Q: What does PBEsol (partly with r2SCAN force constants) + T-matrix and Boltzmann transport give for Zn_Si in 4H-SiC (4H, hexagonal silicon site, -2 charge state, defect density 1e20 cm⁻³, electron-phonon scattering neglected, isotropic average) (remark: the same calculation in r2SCAN missed its lab check on dopants that give free carriers; the defect's scattering is probably a little low; from a small supercell, whose images affect the defect strongly)?
A: The lattice thermal conductivity (LTC) at T = 200 K is 334 W/m-K, the lattice thermal conductivity (LTC) at T = 400 K is 138 W/m-K and the lattice thermal conductivity (LTC) at T = 600 K is 92.7 W/m-K.